Simulation summary

Q: What does r2SCAN give for Pt₄Zn₃Al (Fmmm)?
A: The density of states within about 0.4 eV of the Fermi level is 0.214 states/eV per atom.

Task: estimate the AK13 result for the neutral point defect Irᵢ in Sr₃NiIrO₆ (R3̄c) (periodic cell with 44 atoms) (remark: doubtful).
Answer: calculated widest gap near the Fermi level 0.578 eV

Task: estimate the r²SCAN+D3(BJ)-ATM result for ScAuIn (P63/mmc).
Answer: density of states within about 0.2 eV of the Fermi level 0.467 states/eV per atom

Task: estimate the optPBE-vdW result for Pb₆STe₅ (P3̄m1).
Answer: calculated smallest direct gap 0.736 eV

Task: estimate the HSE12 result for the (100) surface of Ra₂MgF₆ (I4/mmm) (8.2 Å thick) (remark: doubtful: it includes the strain energy of another functional's geometry).
Answer: surface energy 0.44 J/m2

Task: estimate the LDA result for the (101̄0) surface of U₂Co₃Si (P6₃/mmc) (4.4 Å thick).
Answer: work function 3.75 eV

Task: estimate the WC result for caesium hydride (P6̄m2).
Answer: calculated widest gap near the Fermi level 2.517 eV and calculated gap between filled and empty levels 2.517 eV
In experiments on CsH (Fm-3m), the band gap is 4.4 eV (at zero pressure).

Q: What does PBEsol give for the point defect Ta_In in 2H-indium(III) arsenide (12.5% Ta doping) (remark: doubtful)?
A: The net spin moment of the cell is 0.139 μB and the largest spin moment on one atom is 0.055 μB.

Q: What does PET-OMat-S (machine-learned potential) give for NbCrTe₅ (P2₁/m)?
A: The lowest optical phonon at the zone centre (negative if imaginary) is 27.63 cm⁻¹.

Q: What does rev-vdW-DF2 give for the (010) surface of Pd₂P (Cmc2₁) (8.3 Å thick)?
A: The calculated band gap is 0.00 eV.

Q: What does MS1 give for the (010) surface of Fe₂Co₂Al₇ (C2/m) (3.7 Å thick) (remark: doubtful)?
A: The work function is 4.30 eV.

Task: estimate the PBEsol result for the point defect O_N (next to 3 Hf and 3 Sc) in Sc₄Hf₃TaN₈ (R3̄m) (1 out of 16).
Answer: density of states within about 0.4 eV of the Fermi level 0.255 states/eV per atom

Q: What does PBEsol give for the neutral point defect V_Zn (site 2 of 3) in Ca₂MgZn₄Al₃ (P4̄m2) (30-site supercell, all Δμ = 0 relative to the elemental phases) (remark: doubtful)?
A: The defect formation energy is 0.92 eV.

Task: estimate the Tersoff (force field) result for Si₁₁Ge (C2).
Answer: shear modulus (Hill average) 29.85 GPa, Young's modulus (Hill average) 74.42 GPa, highest zone-centre vibration of the computed cell 527.3 cm⁻¹, Poisson's ratio (Hill average) 0.246, Vickers hardness (empirical estimate) 4.508 GPa and longitudinal speed of sound in a polycrystal 5.681 km/s

Q: What does HSE06 give for the point defect Br_Cl (2-fold site) in potassium manganese trichloride (I4/mcm) (1 out of 24)?
A: The calculated widest gap near the Fermi level is 5.409 eV, the calculated gap between filled and empty levels is 5.409 eV, the net spin moment of the cell is 0.000 μB and the largest spin moment on one atom is 4.593 μB.

Task: estimate the PBEsol result for LaU₃As₄ (Pm3̄m).
Answer: energy of mixing from UAs and LaAs in the Fm-3m structure 54.58 meV/atom and Poisson's ratio (Hill average) 0.316

Task: estimate the HSE06 result for AgFeRh₄Ga₂ (P4/mmm).
Answer: density of states within about 0.4 eV of the Fermi level 0.247 states/eV per atom, spin polarisation near the Fermi level -30.55 % and largest spin moment on one atom 3.684 μB

Task: estimate the optB86b-vdW result for the (110) surface of AuSn₄ (I4₁/a) (6.6 Å thick) (remark: doubtful: it includes the strain energy of another functional's geometry).
Answer: surface energy 0.56 J/m2

Task: estimate the r²SCAN+SOC result for CaPtCuGa₂ (P4/nmm) (remark: doubtful: it includes the strain energy of another functional's geometry).
Answer: energy of formation -0.65 eV/atom

Task: estimate the r2SCAN result for Ru₅AuGa₆ (Immm).
Answer: lattice constant a 4.267 Å, lattice constant b 6.085 Å and lattice constant c 12.78 Å

Q: What does PBEsol give for the (001) surface of CoPd₂ (Immm) (8.1 Å thick)?
A: The density of states within about 0.2 eV of the Fermi level is 1.182 states/eV per atom, the spin polarisation near the Fermi level is -76.33 % and the largest spin moment on one atom is 2.063 μB.

Task: estimate the GAM result for Fe2Al (I41/amd).
Answer: net moment 1.64 μB/atom

Q: What does PBEsol give for the (110) surface of MgHN (Ama2) (5.3 Å thick)?
A: The ionization energy is 4.40 eV.

Q: What does N12 give for the point defect Cu_Ta in L12 TaCo₃ (1 out of 8) (remark: doubtful: it includes the strain energy of another functional's geometry)?
A: The substitution energy is 3.01 eV.

Q: What does PBEsol give for Ni substituting for Au (14-fold site) in CaY2Au3 (P4/mmm) (1 in 12)?
A: The substitution energy is 1.24 eV.

Task: estimate the PBEsol result for the (101̄1) surface of Co₃Ge₂ (R3̄m) (8.3 Å thick).
Answer: surface energy 1.80 J/m2

Q: What does PBEsol+U give for Ag₂PdCoF₆ (P1̄)?
A: The largest spin moment on one atom is 2.727 μB.

Q: What does HSE06 give for the (101) surface of Nb₃B₂ (P4/mbm) (7.2 Å thick)?
A: The density of states within about 0.2 eV of the Fermi level is 0.372 states/eV per atom.

Q: What does HSE06 give for the neutral point defect Cu_As in CaCu₆As₂ (P4/mmm) (36-site supercell, all Δμ = 0 relative to the elemental phases) (remark: doubtful: it includes the strain energy of another functional's geometry)?
A: The defect formation energy is 0.74 eV.

Q: What does r2SCAN give for a (11-20) film of BaSrF2 (about 9 Å thick (on the ordered crystal's own axes), with Ra for the outermost Ba)?
A: The work function is 2.18 eV.

Q: What does PBEsol give for the neutral point defect V_Co (11-fold site) in Fe₂Co₃Pt (P3̄m1) (36-site supercell, all Δμ = 0 relative to the elemental phases)?
A: The defect formation energy is 0.97 eV.

Task: estimate the r2SCAN result for Mg substituting for W in Ba3W2O9 (R-3c) (1 in 4).
Answer: substitution energy 9.18 eV